Simulation summary

Task: estimate the DFT-r2SCAN result for Ca2ZnTe3 (space group P6_322, No. 182) (remark: doubtful: the cell and its end members may not have kept one structure).
Answer: mixing enthalpy with respect to P63/mmc CaTe and P63/mmc ZnTe 84.07 meV per atom

Task: estimate the HSE12 result for CaZn5Te6 (space group P-31m) (remark: doubtful: the cell and its end members may not have kept one structure).
Answer: mixing enthalpy with respect to P63/mmc CaTe and P63/mmc ZnTe 40.31 meV per atom